Computed values

formula & case & method & remark & result \\
\hline
amorphous Ga-Zn mixed oxide with a molar Ga-to-Zn ratio of 2:1 & Zn atom (neighbours O at 1.89, 1.96 and 2.19 Å; nearest metal Ga at 2.52 Å; 4.31 Å from the defect) with the most spin in its sphere at an O vacancy holding one H (charge 0; as H on metal; the missing O was bonded to 3 Ga; nearest metals Ga at 1.5 Å, Ga at 2.0 Å, Ga at 2.7 Å, Zn at 2.8 Å and Zn at 3.4 Å) & r2SCAN & not checked against measurements; a learned potential made the glass; the isotropic part lacks core polarization; this form is never the stable one in HSE06 & ⁶⁷Zn isotropic hyperfine parameter A$_{iso}$ 531 MHz; smallest-magnitude principal value of the ⁶⁷Zn hyperfine tensor 518 MHz; intermediate-magnitude ⁶⁷Zn A-tensor principal component 520 MHz; ⁶⁷Zn hyperfine principal value (largest in magnitude) 554 MHz \\
amorphous oxide with a metal composition of In:Ga:Zn = 1:3:6 & Zn atom (neighbours O at 1.91, 2.04 and 2.08 Å; nearest metal Zn at 2.58 Å; 2.01 Å from the defect) with the most spin in its sphere at an O vacancy holding one H (charge 0; as H on metal; the missing O was bonded to 4 Zn; nearest metals Zn at 2.0 Å, Zn at 2.0 Å, Zn at 2.0 Å, Zn at 2.2 Å and Zn at 3.2 Å) & LAK on r2SCAN geometries & not checked against measurements; a learned potential made the glass; it may ionize in a larger cell; the isotropic part lacks core polarization; this form is never the stable one in HSE06 & ⁶⁷Zn isotropic hyperfine parameter A$_{iso}$ 417 MHz; smallest-magnitude principal value of the ⁶⁷Zn hyperfine tensor 404 MHz; intermediate-magnitude ⁶⁷Zn A-tensor principal component 406 MHz; ⁶⁷Zn hyperfine principal value (largest in magnitude) 440 MHz \\
amorphous oxide with a metal composition of In:Ga:Zn = 1:2:1 & Zn atom (neighbours O at 1.95, 1.98, 2.01 and 2.04 Å; nearest metal Ga at 3.01 Å; 3.17 Å from the defect) at interstitial H (charge 0; as H on metal; nearest metals Zn at 1.6 Å, Ga at 2.6 Å, Zn at 3.2 Å, Ga at 3.4 Å and In at 3.4 Å) & LAK on r2SCAN geometries & a learned potential made the glass; the structure isn't a minimum in HSE06; the isotropic part lacks core polarization; this form is never the stable one in HSE06 & ⁶⁷Zn isotropic hyperfine parameter A$_{iso}$ -9.2 MHz; smallest-magnitude principal value of the ⁶⁷Zn hyperfine tensor -8.4 MHz; intermediate-magnitude ⁶⁷Zn A-tensor principal component -9.1 MHz; ⁶⁷Zn hyperfine principal value (largest in magnitude) -10.1 MHz \\
amorphous In-Zn mixed oxide with a molar In-to-Zn ratio of 1:5 & metal with the most spin at an O vacancy (charge +1) & HSE06 on r2SCAN geometries & not checked against measurements; a learned potential made the glass; the isotropic part lacks core polarization; such forms are almost never the stable ones; most sites may ionize in a larger cell & isotropic ⁶⁷Zn hyperfine coupling (mean over 6 sites where that is Zn) 219 MHz; isotropic ⁶⁷Zn hyperfine coupling (lowest of 6 sites where that is Zn) 120 MHz; isotropic ⁶⁷Zn hyperfine coupling (highest of 6 sites where that is Zn) 352 MHz; scatter (1σ) of the isotropic ⁶⁷Zn hyperfine coupling (over 6 sites where that is Zn) 97 MHz \\
InGaZnO$_4$ in a low-density amorphous state at 5.24 g/cm³ & Zn atom (neighbours O at 1.90, 1.93 and 2.13 Å; nearest metal Ga at 2.75 Å; 1.7 Å from the defect) at an O vacancy (charge +1; the missing O was bonded to 1 In and 2 Zn; nearest metals Zn at 1.7 Å, In at 2.2 Å, Zn at 2.3 Å, Zn at 3.7 Å and In at 4.0 Å) & LAK on r2SCAN geometries & not checked against measurements; a learned potential made the glass; the isotropic part lacks core polarization; this form is never the stable one in HSE06 & ⁶⁷Zn isotropic hyperfine parameter A$_{iso}$ 147 MHz; smallest-magnitude principal value of the ⁶⁷Zn hyperfine tensor 137 MHz; intermediate-magnitude ⁶⁷Zn A-tensor principal component 140 MHz; ⁶⁷Zn hyperfine principal value (largest in magnitude) 163 MHz \\
amorphous oxide with a metal composition of In:Ga:Zn = 2:1:1 & Zn atom (neighbours O at 1.92, 1.99, 2.02 and 2.19 Å; nearest metal Zn at 2.88 Å; 1.98 Å from the defect) at an O vacancy (charge +1; the missing O was bonded to 2 In and 2 Zn; nearest metals Zn at 1.9 Å, Zn at 2.0 Å, In at 2.4 Å, In at 2.5 Å and Ga at 3.3 Å) & LAK on r2SCAN geometries & not checked against measurements; a learned potential made the glass; it may ionize in a larger cell; the isotropic part lacks core polarization; this form is never the stable one in HSE06 & ⁶⁷Zn isotropic hyperfine parameter A$_{iso}$ 62.4 MHz; smallest-magnitude principal value of the ⁶⁷Zn hyperfine tensor 58.3 MHz; intermediate-magnitude ⁶⁷Zn A-tensor principal component 60.3 MHz; ⁶⁷Zn hyperfine principal value (largest in magnitude) 68.6 MHz \\
amorphous Ga-Zn mixed oxide with a molar Ga-to-Zn ratio of 1:1 & Zn atom (neighbours O at 1.96, 1.96 and 1.99 Å; nearest metal Zn at 2.95 Å; 1.91 Å from the defect) with the most spin in its sphere at an O vacancy (charge +1; the missing O was bonded to 2 Ga and 1 Zn; nearest metals Zn at 1.9 Å, Ga at 2.1 Å, Ga at 2.3 Å, Ga at 3.2 Å and Zn at 3.2 Å) & r2SCAN & not checked against measurements; a learned potential made the glass; it may ionize in a larger cell; the isotropic part lacks core polarization; this form is never the stable one in HSE06 & ⁶⁷Zn isotropic hyperfine parameter A$_{iso}$ 437 MHz; smallest-magnitude principal value of the ⁶⁷Zn hyperfine tensor 428 MHz; intermediate-magnitude ⁶⁷Zn A-tensor principal component 428 MHz; ⁶⁷Zn hyperfine principal value (largest in magnitude) 455 MHz \\
amorphous Ga-Zn mixed oxide with a molar Ga-to-Zn ratio of 1:2 & Zn atom (neighbours O at 1.92, 1.97, 2.04 and 2.05 Å; nearest metal Zn at 2.87 Å; 4.65 Å from the defect) at an O vacancy (charge +1; the missing O was bonded to 2 Ga and 2 Zn; nearest metals Zn at 1.7 Å, Ga at 1.8 Å, Ga at 2.2 Å, Zn at 2.9 Å and Ga at 3.6 Å) & r2SCAN & not checked against measurements; a learned potential made the glass; the isotropic part lacks core polarization; this form is never the stable one in HSE06 & ⁶⁷Zn isotropic hyperfine parameter A$_{iso}$ 16.5 MHz; smallest-magnitude principal value of the ⁶⁷Zn hyperfine tensor 15.8 MHz; intermediate-magnitude ⁶⁷Zn A-tensor principal component 15.8 MHz; ⁶⁷Zn hyperfine principal value (largest in magnitude) 17.8 MHz \\
amorphous In-Zn oxide (In:Zn = 1:2) & Zn atom (neighbours O at 1.90, 1.91, 1.99 and 2.06 Å; nearest metal Zn at 2.87 Å; 4.37 Å from the defect) at an O vacancy (charge +1; the missing O was bonded to 1 In and 2 Zn; nearest metals Zn at 1.9 Å, In at 2.0 Å, Zn at 2.9 Å, Zn at 3.3 Å and Zn at 3.4 Å) & r2SCAN & not checked against measurements; a learned potential made the glass; it may ionize in a larger cell; the isotropic part lacks core polarization; this form is never the stable one in HSE06 & ⁶⁷Zn isotropic hyperfine parameter A$_{iso}$ 13.2 MHz; smallest-magnitude principal value of the ⁶⁷Zn hyperfine tensor 12.0 MHz; intermediate-magnitude ⁶⁷Zn A-tensor principal component 12.4 MHz; ⁶⁷Zn hyperfine principal value (largest in magnitude) 15.2 MHz \\
amorphous Ga-Zn mixed oxide with a molar Ga-to-Zn ratio of 1:5 & Zn atom (neighbours O at 1.95, 2.00, 2.05 and 2.07 Å; nearest metal Zn at 2.74 Å; 3.98 Å from the defect) at an O vacancy (charge +1; the missing O was bonded to 4 Zn; nearest metals Zn at 1.8 Å, Zn at 2.1 Å, Zn at 2.3 Å, Zn at 2.5 Å and Zn at 3.4 Å) & HSE06 on r2SCAN geometries & not checked against measurements; a learned potential made the glass; the isotropic part lacks core polarization; this form is never the stable one in HSE06 & ⁶⁷Zn isotropic hyperfine parameter A$_{iso}$ 11.2 MHz; smallest-magnitude principal value of the ⁶⁷Zn hyperfine tensor 10.7 MHz; intermediate-magnitude ⁶⁷Zn A-tensor principal component 10.9 MHz; ⁶⁷Zn hyperfine principal value (largest in magnitude) 11.9 MHz \\
amorphous oxide with a metal composition of In:Ga:Zn = 1:1:4 & Zn atom (neighbours O at 1.93, 1.95 and 1.99 Å; nearest metal Zn at 2.89 Å; 1.93 Å from the defect) at an O vacancy (charge +1; the missing O was bonded to 4 Zn; nearest metals Zn at 1.8 Å, Zn at 1.9 Å, Zn at 2.0 Å, Zn at 2.3 Å and Ga at 3.5 Å) & HSE06 on r2SCAN geometries & not checked against measurements; a learned potential made the glass; the isotropic part lacks core polarization; this form is never the stable one in HSE06 & ⁶⁷Zn isotropic hyperfine parameter A$_{iso}$ 96.0 MHz; smallest-magnitude principal value of the ⁶⁷Zn hyperfine tensor 88.0 MHz; intermediate-magnitude ⁶⁷Zn A-tensor principal component 90.0 MHz; ⁶⁷Zn hyperfine principal value (largest in magnitude) 111 MHz \\
amorphous oxide with a metal composition of In:Ga:Zn = 1:3:2 & Zn atom (neighbours O at 1.88, 1.91 and 2.20 Å; nearest metal Ga at 2.74 Å; 4.56 Å from the defect) at an O vacancy holding one H (charge 0; as H on metal; the missing O was bonded to 3 Ga; nearest metals Ga at 1.9 Å, Ga at 1.9 Å, Ga at 2.5 Å, Ga at 3.3 Å and Ga at 3.3 Å) & r2SCAN & not checked against measurements; a learned potential made the glass; the isotropic part lacks core polarization; this form is never the stable one in HSE06 & ⁶⁷Zn isotropic hyperfine parameter A$_{iso}$ 169 MHz; smallest-magnitude principal value of the ⁶⁷Zn hyperfine tensor 158 MHz; intermediate-magnitude ⁶⁷Zn A-tensor principal component 164 MHz; ⁶⁷Zn hyperfine principal value (largest in magnitude) 186 MHz \\
amorphous oxide with a metal composition of In:Ga:Zn = 3:1:2 & Zn atom (neighbours O at 1.92, 1.92 and 2.00 Å; nearest metal Ga at 2.88 Å; 2.09 Å from the defect) at an O vacancy (charge +1; the missing O was bonded to 1 In and 2 Zn; nearest metals In at 2.0 Å, Zn at 2.1 Å, Zn at 2.2 Å, In at 3.3 Å and Ga at 3.5 Å) & LAK on r2SCAN geometries & not checked against measurements; a learned potential made the glass; the isotropic part lacks core polarization; this form is never the stable one in HSE06 & ⁶⁷Zn isotropic hyperfine parameter A$_{iso}$ 54.7 MHz; smallest-magnitude principal value of the ⁶⁷Zn hyperfine tensor 48.3 MHz; intermediate-magnitude ⁶⁷Zn A-tensor principal component 49.7 MHz; ⁶⁷Zn hyperfine principal value (largest in magnitude) 66.1 MHz \\
amorphous In-Ga-Zn oxide (In:Ga:Zn = 5:1:6) & Zn atom (neighbours O at 1.94, 1.95, 1.96 and 2.21 Å; H at 1.78 Å; nearest metal Zn at 2.96 Å; 1.78 Å from the defect) at interstitial H (charge 0; as H on metal; nearest metals Zn at 1.8 Å, Zn at 1.8 Å, In at 2.1 Å, Zn at 2.9 Å and In at 3.5 Å) & LAK on r2SCAN geometries & a learned potential made the glass; the structure isn't a minimum in HSE06; the isotropic part lacks core polarization; this form is never the stable one in HSE06 & ⁶⁷Zn isotropic hyperfine parameter A$_{iso}$ -24.9 MHz; smallest-magnitude principal value of the ⁶⁷Zn hyperfine tensor -16.7 MHz; intermediate-magnitude ⁶⁷Zn A-tensor principal component -20.9 MHz; ⁶⁷Zn hyperfine principal value (largest in magnitude) -37.0 MHz \\
amorphous In-Zn mixed oxide with a molar In-to-Zn ratio of 2:1 & Zn atom (neighbours O at 2.04, 2.10, 2.14 and 2.16 Å; H at 1.70 Å; nearest metal Zn at 2.76 Å; 1.7 Å from the defect) at an O vacancy holding one H (charge 0; as H on metal; the missing O was bonded to 2 In and 1 Zn; nearest metals In at 2.0 Å, In at 2.0 Å, Zn at 3.0 Å, Zn at 3.3 Å and In at 3.7 Å) & HSE06 on r2SCAN geometries & not checked against measurements; a learned potential made the glass; it may ionize in a larger cell; the isotropic part lacks core polarization; this form is never the stable one in HSE06 & ⁶⁷Zn isotropic hyperfine parameter A$_{iso}$ 16.8 MHz; smallest-magnitude principal value of the ⁶⁷Zn hyperfine tensor 15.6 MHz; intermediate-magnitude ⁶⁷Zn A-tensor principal component 15.9 MHz; ⁶⁷Zn hyperfine principal value (largest in magnitude) 19.0 MHz \\
amorphous oxide with a metal composition of In:Ga:Zn = 1:4:1 & Zn atom (neighbours O at 1.89, 1.95, 2.07, 2.21 and 2.43 Å; H at 2.04 Å; nearest metal Ga at 2.81 Å; 2.04 Å from the defect) at interstitial H (charge 0; as H on metal; nearest metals Zn at 2.0 Å, Ga at 2.1 Å, Ga at 2.6 Å, Ga at 2.9 Å and Ga at 3.2 Å) & HSE06 on r2SCAN geometries & a learned potential made the glass; the isotropic part lacks core polarization; this form is never the stable one in HSE06 & ⁶⁷Zn isotropic hyperfine parameter A$_{iso}$ -28.5 MHz; smallest-magnitude principal value of the ⁶⁷Zn hyperfine tensor -19.8 MHz; intermediate-magnitude ⁶⁷Zn A-tensor principal component -29.3 MHz; ⁶⁷Zn hyperfine principal value (largest in magnitude) -36.5 MHz \\
amorphous Ga-Zn mixed oxide with a molar Ga-to-Zn ratio of 5:1 & Zn atom (neighbours O at 1.97, 1.97, 2.01 and 2.13 Å; H at 1.83 Å; nearest metal Ga at 2.85 Å; 1.83 Å from the defect) at interstitial H (charge 0; as H on metal; nearest metals Zn at 1.8 Å, Zn at 2.3 Å, Ga at 2.5 Å, Ga at 2.9 Å and Ga at 3.1 Å) & HSE06 on r2SCAN geometries & a learned potential made the glass; the isotropic part lacks core polarization; this form is never the stable one in HSE06 & ⁶⁷Zn isotropic hyperfine parameter A$_{iso}$ -28.2 MHz; smallest-magnitude principal value of the ⁶⁷Zn hyperfine tensor -14.2 MHz; intermediate-magnitude ⁶⁷Zn A-tensor principal component -32.3 MHz; ⁶⁷Zn hyperfine principal value (largest in magnitude) -38.1 MHz \\
amorphous oxide with a metal composition of In:Ga:Zn = 4:1:1 & Zn atom (neighbours O at 1.91, 2.00, 2.03 and 2.43 Å; H at 1.81 Å; nearest metal Ga at 2.98 Å; 1.81 Å from the defect) at interstitial H (charge 0; as H on metal; nearest metals Zn at 1.8 Å, Zn at 2.3 Å, Zn at 2.3 Å, Ga at 2.3 Å and Ga at 2.5 Å) & r2SCAN & a learned potential made the glass; the structure isn't a minimum in HSE06; the isotropic part lacks core polarization; this form is never the stable one in HSE06 & ⁶⁷Zn isotropic hyperfine parameter A$_{iso}$ 21.7 MHz; smallest-magnitude principal value of the ⁶⁷Zn hyperfine tensor 11.6 MHz; intermediate-magnitude ⁶⁷Zn A-tensor principal component 13.8 MHz; ⁶⁷Zn hyperfine principal value (largest in magnitude) 39.7 MHz \\
amorphous In-Zn mixed oxide with a molar In-to-Zn ratio of 1:3 & Zn atom (neighbours O at 2.08, 2.09, 2.12, 2.12 and 2.18 Å; H at 1.89 Å; nearest metal Zn at 2.82 Å; 1.89 Å from the defect) at interstitial H (charge 0; as H on metal; nearest metals Zn at 1.9 Å, Zn at 2.2 Å, Zn at 2.7 Å, Zn at 2.7 Å and Zn at 2.9 Å) & LAK on r2SCAN geometries & a learned potential made the glass; the isotropic part lacks core polarization; this form is never the stable one in HSE06 & ⁶⁷Zn isotropic hyperfine parameter A$_{iso}$ -26.1 MHz; smallest-magnitude principal value of the ⁶⁷Zn hyperfine tensor -15.2 MHz; intermediate-magnitude ⁶⁷Zn A-tensor principal component -30.6 MHz; ⁶⁷Zn hyperfine principal value (largest in magnitude) -32.6 MHz \\